Simulation summary

Formula, Case, Theory, Result
gas-phase TS for protolytic formation of Co(NH2NH)(CO)3 from Co(CH2CHCH2)(CO)3 and N2H4 with release of CH3CHCH2, singlet path, ωB97X-D3(BJ), breaking Co–C bond length 2.24 Å; Co–C Mayer BO (bond being broken) 0.69; breaking H–N bond length 1.36 Å; H–N Mayer BO (bond being broken) 0.36; forming Co–N bond length 1.93 Å; Mayer bond order of the incipient Co···N bond 0.74
gaseous Co(CO)2(NO)(NCMe), NCMe: acetonitrile, PBE0-D3(BJ), "R(Co-C), central atom-ligand 1.802 Å; smallest Co-N interatomic distance, central atom to ligand 1.682 Å; r_max(Co–N), central atom to ligand 1.956 Å; partial charge on the central Co from IAO population analysis 0.75 e; atoms-in-molecules (AIM) charge of the central Co atom 0.81 e"
bimolecular gas-phase exchange Co(CH2CHCH2)(CO)3 + Al(CH3)2Cl → CoCl(CO)3 + Al(CH2CHCH2)(CH3)2, -, ωB97X-D3(BJ), "internuclear separation of the reacting Co–C bond in the first reactant 1.99 Å; Mayer bond order of the reacting Co-C bond in the first reactant 1.93; Hirshfeld stockholder charge of the first reactant's cobalt atom -0.02 e; Al–Cl bond length (reacting bond, second reactant) 2.11 Å; BO_Mayer(Al–Cl) of the reacting bond in reactant 2 1.14; charge on the aluminum centre in the second reactant by Hirshfeld partitioning 0.58 e"
gaseous Co(CO)2(NO)(SMe2), -, PBE0-D3(BJ), "R(Co-C), central atom-ligand 1.791 Å; R(Co-N), central atom-ligand 1.671 Å; R(Co-S), central atom-ligand 2.281 Å; partial charge on the central Co from IAO population analysis 0.65 e; atoms-in-molecules (AIM) charge of the central Co atom 0.70 e"
the transition state of the gas-phase reaction CoCp(CO)2 + Si(CH3)(OSiH3)3 → Co(CH3)(CO)2 + Si(OSiH3)3(cyclo[CHCHCHCHCH]), triplet path; second reactant: a molecular model of a methyl; surface modeled: a low-k organosilicate, ωB97X-D3(BJ), breaking Co–C bond length 2.18 Å; Co–C Mayer BO (bond being broken) 0.92; breaking Si–C bond length 2.76 Å; Si–C Mayer BO (bond being broken) 0.22; forming Co–C bond length 2.08 Å; Mayer bond order of the incipient Co···C bond 0.72
product complex of the vapor-phase ligand redistribution Co(CH2CHCH2)(CO)3 + Zn(C2H5)2 → Co(C2H5)(CO)3 + Zn(CH2CHCH2)(C2H5), singlet, ωB97X-V, d(Co–C) for the bond broken by the reaction 2.12 Å; Co–C Mayer BO (bond cleaved in the reaction) 1.02; d(Zn–C) for the bond broken by the reaction 4.93 Å; Zn–C Mayer BO (bond cleaved in the reaction) 0.00; r_Co–C (bond formed during the reaction) 2.05 Å; Co-C MBO (bond formed on reaction) 0.88